Calculated properties

Formula & Case & Functional & Shortest W–W bond length [Å] & Largest bonded W–W distance [Å] & r(W_surf–O_ads) [Å] \\
\hline
adsorbate-free W (110) facet & surface W atom (bonded to 10 W, and to O of the adsorbate; 0.1 Å above the adsorbate-free surface's top heavy atom; one of 2 alike) beside intact adsorbed hexafluoroacetylacetone (enol), coverage = 0.88/nm2 & r²SCAN+rVV10 & 2.70 & 3.20 & 2.20 \\